Calculated properties

compound & space group & functional & Drude plasma energy ħΩ_p [eV] & square root of the mean-square Fermi velocity [×10⁵ m/s] & ρ$_{0λ}$ product [×10⁻¹⁶ Ω m²] \\
\hline
CaMg$_{13}$ & Fm$\bar{3}$c & r²SCAN & 2.94 & 4.99 & 31.6 \\